First-principles data

We ran PBEsol ΔSCF on r²SCAN+rVV10 geometries on an Al atom (in CH3Al; bonded to C, and to 3 Ir of the surface) of reacted AlHMe2 (split into CH3Al (on Ir), H (on Ir) and CH3 (on Ir)) on bare Ir(111) (coverage 0.98 per nm²) (remark: not checked against measurements; other products may be lower) and found that its core-level Al 2p3/2 binding-energy shift (relative to Al bonded to H and 2 C in gaseous AlHMe2, after adding the adsorbate-free surface's work function) is -1.74 eV.
We ran r²SCAN+rVV10 on the reaction C4H10O3P* + H2O → BuPO3H2 + OH* at a full inhibitor layer of butylphosphonic acid (bound by BuPO3H2 + OH* → PC4H10O3* + H2O; 3.4 per nm²) on amorphous TiO2 surface bearing 4.1 OH groups per nm² (lateral cell area: 1.46 nm²) (remark: an unconfirmed saddle; one patch of a glass that a learned potential made; the saddle covers only an earlier part of the step; the saddle covers only part of the step; the top comes before the co-reactant splits) and found that its H-O distance at the transition state (a bond that the reaction forms) is 2.31 Å, its O-Ti distance at the transition state (a bond that the reaction forms) is 2.82 Å, its O-H distance at the transition state (a bond that the reaction breaks) is 0.96 Å, its O-Ti distance at the transition state (a bond that the reaction breaks, shorter of two) is 1.96 Å, its O-Ti distance at the transition state (a bond that the reaction breaks, longer of two) is 2.81 Å and its lower bound on the transition state's imaginary frequency is 62 cm-1.
When an In atom (bonded to 6 O at 2.09 to 2.37 Å; 4.6 Å into the amorphous InGaZnO4 from the interface) in a stack of amorphous InGaZnO4 capped with amorphous Al2O3 is calculated with r²SCAN ΔSCF on HSE06 geometries (remark: atoms' shifts narrowly missed their lab check; one small model of the interface), the core-level In 3d binding-energy shift (relative to the mean line inside the amorphous InGaZnO4) is 0.22 eV.
When a full inhibitor layer of aniline (bound by aniline → C6H6N* + ½ H2) on clean (100) facet of Cu (A = 1.01 nm², θ = 3.9 molecules nm⁻²) is calculated with r²SCAN+rVV10 (remark: this method missed its lab check on layers' densities and losses), the mean reaction energy per molecule is -0.79 eV and the reaction energy of putting back the most weakly held molecule is -0.69 eV.